{"compound": "Bi2CaSrBa2Br2", "space_group": "R3m", "method": "PBEsol", "remark": "doubtful", "directional harmonic mean hole mass ⟨1/m_h*⟩⁻¹ [m_e]": 3.501}
{"compound": "CaPd2Zn2", "space_group": "I4/mmm", "method": "LDA", "atomic volume [Å^3/atom]": 17.5}
{"compound": "YLi2O6I", "space_group": "R-3", "system": "at 8 gigapascals", "method": "revTPSS", "computed band gap [eV]": 3.48}
{"compound": "SrPtTeO6", "space_group": "P312", "method": "r2SCAN+D3(BJ)", "average electron effective mass [m_e]": 2.56}